[r2SCAN+U] InWO4 (Cmmm): shear modulus μ = 91.8 GPa, Young's modulus = 241 GPa, Poisson's coefficient ν = 0.31, theoretical density = 8.29 g/cm3, B = 209 GPa, universal elastic anisotropy (AU) = 1.8
[DFT (r2SCAN)] Nb6VSn (Pm-3): shear modulus μ = 81.3 GPa, Young's modulus = 211 GPa, Poisson's coefficient ν = 0.29, theoretical density = 8.41 g/cm3, B = 171 GPa, universal elastic anisotropy (AU) = 0.18
[DFT (r2SCAN)] Nb6CoGa2 (P-62m): shear modulus μ = 85.3 GPa, Young's modulus = 222 GPa, Poisson's coefficient ν = 0.30, theoretical density = 8.38 g/cm3, B = 186 GPa, universal elastic anisotropy (AU) = 0.04
[DFT (r2SCAN)] Sc2Te2S2O13 (P-1): shear modulus μ = 33.9 GPa, Young's modulus = 79.7 GPa, Poisson's coefficient ν = 0.18, theoretical density = 4.01 g/cm3, B = 39.2 GPa, universal elastic anisotropy (AU) = 0.98
[DFT (r2SCAN)] Ca3CuRhO6 (C2/c): shear modulus μ = 56.7 GPa, Young's modulus = 147 GPa, Poisson's coefficient ν = 0.29, theoretical density = 4.78 g/cm3, B = 117 GPa, universal elastic anisotropy (AU) = 0.41
[DFT (r2SCAN)] HfPd5As (P4/mmm): shear modulus μ = 52.1 GPa, Young's modulus = 142 GPa, Poisson's coefficient ν = 0.36, theoretical density = 11.5 g/cm3, B = 169 GPa, universal elastic anisotropy (AU) = 0.53
[DFT (r2SCAN)] Hg3AsS4Cl (P63mc): shear modulus μ = 14.2 GPa, Young's modulus = 36.5 GPa, Poisson's coefficient ν = 0.28, theoretical density = 6.17 g/cm3, B = 22.0 GPa, universal elastic anisotropy (AU) = 1.7
[DFT (r2SCAN)] Nb3CAs (Cmcm): shear modulus μ = 86.9 GPa, Young's modulus = 229 GPa, Poisson's coefficient ν = 0.32, theoretical density = 8.18 g/cm3, B = 200 GPa, universal elastic anisotropy (AU) = 1.2
[DFT (r2SCAN)] Pd5SnSe (P4/mmm): shear modulus μ = 29.1 GPa, Young's modulus = 81.7 GPa, Poisson's coefficient ν = 0.40, theoretical density = 10.4 g/cm3, B = 141 GPa, universal elastic anisotropy (AU) = 1.2
[DFT (r2SCAN)] CaMgAu2Zn2 (P-3m1): shear modulus μ = 29.2 GPa, Young's modulus = 76.8 GPa, Poisson's coefficient ν = 0.31, theoretical density = 8.35 g/cm3, B = 62.1 GPa, universal elastic anisotropy (AU) = 0.59
[DFT (r2SCAN)] BaGeO3 (P-62m): shear modulus μ = 26.4 GPa, Young's modulus = 68.7 GPa, Poisson's coefficient ν = 0.30, theoretical density = 4.76 g/cm3, B = 51.4 GPa, universal elastic anisotropy (AU) = 1.1; vs measured: BaGeO3 (hexagonal): density 4.73 g/cm³
[r2SCAN+U] CaLaNiO4 (I4mm): shear modulus μ = 80.1 GPa, Young's modulus = 205 GPa, Poisson's coefficient ν = 0.28, theoretical density = 5.78 g/cm3, B = 155 GPa, universal elastic anisotropy (AU) = 0.16
[DFT (r2SCAN)] Ti3PdC2 (P6_3/mmc): shear modulus μ = 78.7 GPa, Young's modulus = 209 GPa, Poisson's coefficient ν = 0.32, theoretical density = 6.24 g/cm3, B = 197 GPa, universal elastic anisotropy (AU) = 0.87
[DFT (r2SCAN)] Ba3Zn4Ge2 (C2/m): shear modulus μ = 23.8 GPa, Young's modulus = 59.6 GPa, Poisson's coefficient ν = 0.25, theoretical density = 5.41 g/cm3, B = 39.8 GPa, universal elastic anisotropy (AU) = 0.22
[r2SCAN+rVV10] C5H12Br3Cu2N (P-1): shear modulus μ = 6.4 GPa, Young's modulus = 16.8 GPa, Poisson's coefficient ν = 0.32, theoretical density = 2.93 g/cm3, B = 14.9 GPa, universal elastic anisotropy (AU) = 0.98
[DFT (r2SCAN)] VW2 (I4/mmm): shear modulus μ = 112 GPa, Young's modulus = 296 GPa, Poisson's coefficient ν = 0.32, theoretical density = 15.5 g/cm3, B = 280 GPa, universal elastic anisotropy (AU) = 0.26
[DFT (r2SCAN)] Mg4Ag5Zn (P4/mmm): shear modulus μ = 31.0 GPa, Young's modulus = 81.9 GPa, Poisson's coefficient ν = 0.32, theoretical density = 6.67 g/cm3, B = 76.1 GPa, universal elastic anisotropy (AU) = 3.3
[DFT (r2SCAN)] Nd2Cu2Cd (P4/mbm): shear modulus μ = 17.7 GPa, Young's modulus = 48.7 GPa, Poisson's coefficient ν = 0.38, theoretical density = 7.71 g/cm3, B = 65.6 GPa, universal elastic anisotropy (AU) = 0.82
[DFT (r2SCAN)] Hf4C3P (R-3m): shear modulus μ = 162 GPa, Young's modulus = 388 GPa, Poisson's coefficient ν = 0.20, theoretical density = 11.8 g/cm3, B = 214 GPa, universal elastic anisotropy (AU) = 0.06
[DFT (r2SCAN)] ScMgAgAu (F-43m): shear modulus μ = 36.6 GPa, Young's modulus = 97.2 GPa, Poisson's coefficient ν = 0.33, theoretical density = 8.38 g/cm3, B = 94.3 GPa, universal elastic anisotropy (AU) = 1.1
[DFT (r2SCAN)] Ca2In3Sn3 (Pmmm): shear modulus μ = 15.2 GPa, Young's modulus = 41.0 GPa, Poisson's coefficient ν = 0.35, theoretical density = 6.18 g/cm3, B = 45.9 GPa, universal elastic anisotropy (AU) = 0.11
[DFT (r2SCAN)] Y4As3P (Cmmm): shear modulus μ = 58.9 GPa, Young's modulus = 143 GPa, Poisson's coefficient ν = 0.21, theoretical density = 5.23 g/cm3, B = 83.4 GPa, universal elastic anisotropy (AU) = 0.40
[DFT (r2SCAN)] Ba5InAl5 (P-6m2): shear modulus μ = 17.7 GPa, Young's modulus = 44.1 GPa, Poisson's coefficient ν = 0.24, theoretical density = 4.28 g/cm3, B = 28.5 GPa, universal elastic anisotropy (AU) = 0.08
[DFT (r2SCAN)] Sc9GaAl2 (P4/mmm): shear modulus μ = 45.2 GPa, Young's modulus = 110 GPa, Poisson's coefficient ν = 0.22, theoretical density = 3.38 g/cm3, B = 65.4 GPa, universal elastic anisotropy (AU) = 0.18